Ni3Co2 (110) surface (I4/mmm), 3.4 Å film by DFT-PBEsol → density of states within about 0.2 eV of the Fermi level 1.439 states/eV per atom, spin polarisation near the Fermi level -76.72 %, largest spin moment on one atom 1.887 μB